Calculated properties

Q: What does r²SCAN with HSE06 band edges give for ScH2 on GaN(0001) (remark: this method failed its lab check)?
A: The barrier height ΦBn is 0.50 eV and the barrier height ΦBp is 2.65 eV.

Q: What does r²SCAN+rVV10 with HSE06 band edges give for Fm-3m MnO(100) on Fm-3m CaS(100)?
A: The ΔEv (MnO relative to CaS) is 0.26 eV and the ΔEc (MnO relative to CaS) is -0.13 eV.

Q: What does r²SCAN+rVV10 with HSE06 band edges give for cubic GaAs(110) covered by tetragonal Na2HgO2(110)?
A: The ΔEv (Na2HgO2 relative to GaAs) is -2.78 eV and the ΔEc (Na2HgO2 relative to GaAs) is -1.30 eV.

Q: What does r²SCAN+rVV10 with HSE06 band edges give for I4/mmm Pt2Si(100) on R-3m CuFeO2(01-12) (remark: this method failed a lab check: a barrier's change between two metals on one substrate)?
A: The barrier height ΦBn is 0.95 eV and the barrier height ΦBp is 0.76 eV.

Q: What does r²SCAN+rVV10 give for an orthorhombic SrGa2Te4(010)/orthorhombic TaVO5(010) junction?
A: The work of separation (WoS) is 0.67 J/m², the closest atomic contact across the interface is 2.45 Å and the interfacial dipole is -1.85 eV.

Q: What does r²SCAN+rVV10 give for P21/c MoO2(10-1) on Cmcm SnSe(010) (remark: this method failed a lab check: work of separation)?
A: The work of separation (WoS) is 0.28 J/m².

Task: estimate the r²SCAN result for Te in place of Ge or Si at the interface of Si0.75Ge0.25 on Si(110) (0.6×10¹⁴ per cm²) (remark: the alloy is an ordered stand-in).
Answer: dopant segregation energy (interface minus Si bulk) -0.07 eV and energy to transfer the dopant from the Si0.75Ge0.25 interior to the interface 0.03 eV

Q: What does r²SCAN+rVV10 with HSE06 band edges give for Pm-3m FeCo(110) on P-3m1 Nd2O3(01-11) (remark: this method failed a lab check: a barrier's change between two metals on one substrate; 4f levels left out)?
A: The barrier height ΦBn is 2.33 eV and the barrier height ΦBp is 2.94 eV.

Q: What does r²SCAN give for a Hf/InP(110) Schottky contact?
A: The interfacial energy per unit area (γ_int) is -1.68 J/m².

Task: estimate the r²SCAN+rVV10 result for Ce(111) on top of AlN(11−20).
Answer: film–substrate separation 2.53 Å

Q: What does HSE06+SOC give for the junction between In0.25Al0.75As0.3125P0.6875 and GaAs on a (001) GaAs substrate?
A: The ΔEc (GaAs relative to In0.25Al0.75As0.3125P0.6875) is -0.043 eV, the ΔEv (In0.25Al0.75As0.3125P0.6875 relative to GaAs) is -0.682 eV, the calculated band gap Eg of In0.25Al0.75As0.3125P0.6875 is 2.029 eV and the calculated band gap Eg of GaAs is 1.304 eV.

Task: estimate the r²SCAN+rVV10 with HSE06 band edges result for cubic InP(100) covered by tetragonal ThOTe(001).
Answer: ΔEv (ThOTe relative to InP) -0.35 eV and ΔEc (ThOTe relative to InP) -1.19 eV